{"formula": "Ba2SrCaS4", "sg": "Cmmm", "xc": "DFT (r2SCAN)", "density [g/cm^3]": 3.723, "mean distance to the closest neighbouring atom [Å]": 3.062, "lattice parameter a [Å]": 8.750, "b [Å]": 12.36, "lattice parameter c [Å]": 4.376, "average distance between Sr and its 6 nearest neighbours [Å]": 3.145}
{"formula": "CsRbHCl", "sg": "R3m", "case": "+1.6% biaxial strain in the (0001) plane, other dimensions held", "xc": "LC-ωPBE", "remark": "without LO-TO splitting", "highest phonon wavenumber at q = 0 (without LO–TO splitting) [cm⁻¹]": 535}
{"formula": "BiSb3Se6", "sg": "Pm", "xc": "SCAN+rVV10", "cell volume per atom [Å³ per atom]": 27.7}
{"formula": "CaMgSn2O6", "sg": "R3", "xc": "DFT (PBEsol)", "average ε∞": 3.977, "static refractive index n(0) averaged over directions": 1.994, "birefringence Δn (ne − no)": -0.112}
{"formula": "Hf2SnPtS8", "sg": "C2/m", "xc": "mTASK", "remark": "doubtful", "hole effective mass (harmonic mean over directions) [mₑ]": 0.922}
{"formula": "SiO2", "sg": "P21/c", "case": "-0.8% biaxial strain in the (001) plane", "xc": "DFT (r2SCAN)", "static dielectric constant κ": 3.9, "experiment": "unstrained SiO2 (amorphous): static permittivity 3.9 (298 K)"}
{"formula": "Rb2HfCl2I4", "sg": "C2/m", "xc": "DFT (r2SCAN)", "avg. NN distance at the Hf site (2 neighbors) [Å]": 2.423}
{"formula": "Nb2V3Al", "sg": "R-3m", "case": "-2.4% biaxial strain in the (11-20) plane", "xc": "DFT (r2SCAN)", "density of states within about 0.2 eV of the Fermi energy [states/eV per atom]": 0.988, "ΔE vs. the undeformed cell [meV per atom]": 15.13, "mean biaxial stress (tension positive) [GPa]": -6.968}
{"formula": "Ti2InSi", "sg": "P4/mmm", "xc": "DFT (PBEsol)", "remark": "without LO-TO splitting", "highest phonon wavenumber at q = 0 (without LO–TO splitting) [cm⁻¹]": 370}
{"formula": "In4AlN5", "sg": "R3m", "case": "-3% uniaxial strain along [1-100]", "xc": "DFT (r2SCAN)", "lowest optical-branch frequency at the BZ center (negative for an imaginary mode) [cm⁻¹]": 51.99}
{"formula": "K2Rb2SSe", "sg": "P4mm", "xc": "PET-OMat-S (machine-learned potential)", "cell volume per atom [Å³ per atom]": 37.8}
{"formula": "PbSe2", "sg": "I4/mcm", "xc": "DFT (r2SCAN)", "remark": "doubtful: the gap is so narrow that the bands may be crossed or inverted", "theoretical Eg^dir [eV]": 0.490}
{"formula": "CaMgS2", "sg": "R-3m", "xc": "DFT (LDA)", "cell volume per atom [Å³ per atom]": 19.2}
{"formula": "IrRh", "sg": "P-6m2", "xc": "hybrid DFT (HSE06)", "density of states within about 0.2 eV of the Fermi energy [states/eV per atom]": 1.003, "average Fermi velocity [10⁵ m/s]": 6.320}
{"formula": "Ba2Sn3O8", "sg": "C2/m", "case": "+1.5% biaxial strain in the (001) plane, other dimensions held", "xc": "DFT (PBEsol)", "ΔE vs. the undeformed cell [meV per atom]": 4.669, "mean biaxial stress (tension positive) [GPa]": 2.998}
{"formula": "Ag6Au2Te3Se", "sg": "R3", "xc": "hybrid DFT (HSE06)", "cell volume per atom [Å³ per atom]": 25.0}
{"formula": "In3Ga2B2N7", "sg": "R3m", "xc": "N12", "remark": "doubtful: it includes the strain energy of another functional's geometry", "ΔHf [eV atom⁻¹]": 0.10}
{"formula": "NaLiSc2Te4", "sg": "I-4", "xc": "DFT (r2SCAN)", "average electron effective mass [mₑ]": 1.57}
{"formula": "LiZnP", "sg": "F-43m", "case": "at 12 GPa", "xc": "PBEsol on HSE06 bands + spin-orbit coupling", "spherically averaged electron mobility μn (300 K) [cm²/Vs]": 433.2, "directionally averaged hole mobility at 300 K [cm²/Vs]": 304.8, "experiment": "LiZnP (F-43m) at ambient pressure: electron mobility 5.7 cm²/(V s), hole mobility 25 cm²/(V s)"}
{"formula": "Fe2NiZnN", "sg": "P4/mmm", "xc": "hybrid DFT (HSE06)", "maximum local spin moment [μ_B]": 2.854}
{"formula": "ordered Cu5Sn0.5Ge0.5", "sg": "C2/m", "xc": "DFT (PBEsol)", "density of states within about 0.4 eV of the Fermi energy [states/eV per atom]": 0.292, "maximum zone-centre phonon frequency ω_max of the modelled cell [cm⁻¹]": 244.2, "mixing energy relative to Cu5Ge and Cu5Sn in the Cmmm structure [meV per atom]": 7.114}
{"formula": "SrLa2SnO6", "sg": "R-3", "xc": "DFT (PBEsol)", "Debye temperature from elastic wave velocities [K]": 368.8}
{"formula": "Sn3Se4Te2", "sg": "P-3m1", "case": "on the lattice of Pt3Se4Te2", "xc": "vdW-DF2", "density of states within about 0.2 eV of the Fermi energy [states/eV per atom]": 0.478}
{"formula": "Ca2LaNbO6", "sg": "I4/m", "xc": "hybrid DFT (HSE06)", "ΔHf [eV atom⁻¹]": -2.99}